compound & space group & system & theory & shortest Ar-Ir distance [Å] & shortest Ar-Si distance [Å] & distance of Ar from the nearest ideal Si site (a vacated one) [Å] & distance of Ar from the nearest vacated Ir site [Å] & length of Ar's hop [Å] \\
\hline
orthorhombic Ir1 Si1 & Pnma & argon diffusing interstitially, on the way Ar takes a site of Si and pushes that atom out, at the highest saddle for diffusion within the (001) plane, Ar next to 3 Ir and 3 Si, host Ir/Si displaced off the lattice sites & DFT (r2SCAN) & 2.33 & 2.40 & 1.38 & 1.5 & 2.46 \\